Task: estimate the LDA result for Zn₆S₃Te₂Se (C2) (remark: doubtful: it includes the strain energy of another functional's geometry).
Answer: energy of mixing from Zn2STe and Zn2SSe in the P-4m2 structure 3.388 meV/atom